{"compound": "tetragonal Zn4AuPd3", "space_group": "P4/mmm", "method": "r2SCAN+SOC", "density of states within about 0.2 eV of the Fermi level [states/eV per atom]": 0.242}
{"compound": "trigonal SnInSb", "space_group": "P3m1", "system": "-0.75% [0001] uniaxial strain", "method": "hybrid DFT (HSE06)", "density of states within about 0.2 eV of the Fermi level [states/eV per atom]": 0.311}
{"compound": "tetragonal HgPdHf4", "space_group": "P4/mmm", "method": "WC", "density of states within about 0.2 eV of the Fermi level [states/eV per atom]": 0.687}
{"compound": "Zn2InAl2", "space_group": "I4/mmm", "method": "LDA+SOC", "density of states within about 0.2 eV of the Fermi level [states/eV per atom]": 0.278}
{"compound": "tetragonal GaCuMg2Sr", "space_group": "I4mm", "system": "at the lattice parameters of SrMg2AuGa", "method": "hybrid DFT (HSE06)", "density of states within about 0.2 eV of the Fermi level [states/eV per atom]": 0.571}
{"compound": "cubic AlLa3O", "space_group": "Pm-3m", "system": "strained +1.12% in shear between [110] and [001]", "method": "hybrid DFT (HSE06)", "density of states within about 0.2 eV of the Fermi level [states/eV per atom]": 0.388, "energy relative to the unstrained cell [meV/atom]": 0.382, "shear stress [GPa]": 0.436}
{"compound": "WMoSi2", "space_group": "Imm2", "method": "vdW-DF-cx", "density of states within about 0.2 eV of the Fermi level [states/eV per atom]": 0.368, "mean Fermi velocity [10⁵ m/s]": 4.540}
{"compound": "tetragonal AlRh2W", "space_group": "I4/mmm", "method": "WC", "density of states within about 0.2 eV of the Fermi level [states/eV per atom]": 0.884, "mean Fermi velocity [10⁵ m/s]": 2.911}
{"compound": "tetragonal GaTi2HfB", "space_group": "P4/mmm", "method": "hybrid DFT (HSE06)", "density of states within about 0.2 eV of the Fermi level [states/eV per atom]": 0.440, "shear modulus (Hill average) [GPa]": 108.0, "Young's modulus (Hill average) [GPa]": 258.0, "elastic constant C11 [GPa]": 333.9, "elastic constant C12 [GPa]": 49.87, "elastic constant C13 [GPa]": 36.38}
{"compound": "Ti3SSe3Te2", "space_group": "P3m1", "method": "HSE06+D3(BJ)", "density of states within about 0.2 eV of the Fermi level [states/eV per atom]": 0.236}
{"compound": "hexagonal GaCr2B", "space_group": "P63/mmc", "method": "DFT (r2SCAN)", "density of states within about 0.2 eV of the Fermi level [states/eV per atom]": 0.771}
{"compound": "HfZrSe2Te2", "space_group": "Cm", "system": "+1.5% biaxial strain in the (100) plane", "method": "optB86b-vdW", "density of states within about 0.2 eV of the Fermi level [states/eV per atom]": 0.144}
{"compound": "cubic Sc3MgN", "space_group": "Pm-3m", "method": "DFT (PBEsol)", "density of states within about 0.2 eV of the Fermi level [states/eV per atom]": 1.160}
{"compound": "orthorhombic Al2NiLa", "space_group": "Cmcm", "method": "r2SCAN+rVV10", "density of states within about 0.2 eV of the Fermi level [states/eV per atom]": 0.534}
{"compound": "tetragonal CuPdMg4", "space_group": "I422", "method": "r2SCAN+D3(BJ)-ATM+SOC", "remark": "doubtful", "density of states within about 0.2 eV of the Fermi level [states/eV per atom]": 0.426}
{"compound": "tetragonal YSrSi", "space_group": "P4/nmm", "system": "at the lattice parameters of SrYGa", "method": "DFT (r2SCAN)", "density of states within about 0.2 eV of the Fermi level [states/eV per atom]": 0.810, "Drude plasma energy (mean over directions) [eV]": 2.841, "Drude plasma energy (in the basal plane) [eV]": 2.865, "Drude plasma energy (along c) [eV]": 2.793, "resistivity times mean free path, ρλ (mean over directions) [10⁻¹⁶ Ω m²]": 22.93, "resistivity times mean free path, ρλ (in the basal plane) [10⁻¹⁶ Ω m²]": 21.56}
{"compound": "Ta2ZnAl", "space_group": "Amm2", "method": "rev-vdW-DF2", "density of states within about 0.2 eV of the Fermi level [states/eV per atom]": 0.473, "mean Fermi velocity [10⁵ m/s]": 3.866}
{"compound": "B1 HfC", "method": "rMS-RPBEl", "density of states within about 0.2 eV of the Fermi level [states/eV per atom]": 0.134}
{"compound": "cubic GaCoCuSc", "space_group": "F-43m", "method": "PBEsol+SOC", "density of states within about 0.2 eV of the Fermi level [states/eV per atom]": 0.751}
{"compound": "BaNi3", "space_group": "R-3m", "system": "+1% uniaxial strain along [0001]", "method": "DFT (PBEsol)", "density of states within about 0.2 eV of the Fermi level [states/eV per atom]": 0.937, "mean Fermi velocity [10⁵ m/s]": 2.724, "energy relative to the unstrained cell [meV/atom]": 0.737, "uniaxial stress, positive in tension [GPa]": 1.246}
{"compound": "tetragonal Rh2LaSi2C", "space_group": "I4/mmm", "method": "hybrid DFT (HSE06)", "density of states within about 0.2 eV of the Fermi level [states/eV per atom]": 0.382, "shear modulus (Hill average) [GPa]": 72.38, "Young's modulus (Hill average) [GPa]": 190.9, "elastic constant C11 [GPa]": 250.1, "elastic constant C12 [GPa]": 140.3, "elastic constant C13 [GPa]": 122.7}
{"compound": "YCo4Ga", "space_group": "F-43m", "method": "hybrid DFT (HSE06)", "density of states within about 0.2 eV of the Fermi level [states/eV per atom]": 0.343, "spin polarisation near the Fermi level [%]": 17.69, "shear modulus (Hill average) [GPa]": 20.98, "Young's modulus (Hill average) [GPa]": 58.41, "elastic constant C11 [GPa]": 95.11, "elastic constant C12 [GPa]": 87.55}
{"compound": "monoclinic AlInAgMg", "space_group": "Cm", "system": "at the lattice parameters of MgAgInGa", "method": "PBEsol+D3", "density of states within about 0.2 eV of the Fermi level [states/eV per atom]": 0.270, "mean Fermi velocity [10⁵ m/s]": 10.06}
{"compound": "tetragonal AgLaSi", "space_group": "I41md", "system": "at the lattice parameters of LaZnSi", "method": "DFT (PBEsol)", "density of states within about 0.2 eV of the Fermi level [states/eV per atom]": 0.800}
{"compound": "Ta", "space_group": "Im-3m", "method": "hybrid DFT (HSE06)", "density of states within about 0.2 eV of the Fermi level [states/eV per atom]": 1.065, "mean Fermi velocity [10⁵ m/s]": 7.108}
{"compound": "tetragonal CoRuLaAs2", "space_group": "I-4m2", "system": "at the lattice parameters of SrRuCoAs2", "method": "r2SCAN+SOC", "density of states within about 0.2 eV of the Fermi level [states/eV per atom]": 0.481}
{"compound": "MgHf2Au3", "space_group": "P4/mmm", "system": "at 5 GPa", "method": "DFT (r2SCAN)", "density of states within about 0.2 eV of the Fermi level [states/eV per atom]": 0.691}
{"compound": "monoclinic IrNiCo2Zr2", "space_group": "C2/m", "method": "DFT (LDA)", "density of states within about 0.2 eV of the Fermi level [states/eV per atom]": 1.220}
{"compound": "orthorhombic PdTi5", "space_group": "Cmmm", "system": "+2% [100] uniaxial strain", "method": "BEEF-vdW", "density of states within about 0.2 eV of the Fermi level [states/eV per atom]": 1.500, "energy relative to the unstrained cell [meV/atom]": 0.488, "uniaxial stress, positive in tension [GPa]": 0.821}
{"compound": "C49 TiSi2", "space_group": "Cmcm", "method": "WC", "density of states within about 0.2 eV of the Fermi level [states/eV per atom]": 0.267}
{"compound": "CaN2", "space_group": "I4/mmm", "method": "DFT (PBEsol)", "density of states within about 0.2 eV of the Fermi level [states/eV per atom]": 0.424, "mean Fermi velocity [10⁵ m/s]": 5.721, "Drude plasma energy (mean over directions) [eV]": 5.656, "Drude plasma energy (in the basal plane) [eV]": 4.699, "Drude plasma energy (along c) [eV]": 7.199, "resistivity times mean free path, ρλ (mean over directions) [10⁻¹⁶ Ω m²]": 9.762}
{"compound": "FeCo4Ge3", "space_group": "P4/mmm", "method": "PBEsol+SOC", "density of states within about 0.2 eV of the Fermi level [states/eV per atom]": 0.906, "largest spin moment on one atom [μB]": 2.776, "largest orbital moment on one atom, in size [μB]": 0.047}